Simulation summary

We ran PBE+D3(BJ) on Sb2SeSI2 in Pmc2_1 and found that its excess enthalpy over a mechanical mixture of Pnma SbSeI and Pnma SbSI is 4.014 meV atom⁻¹.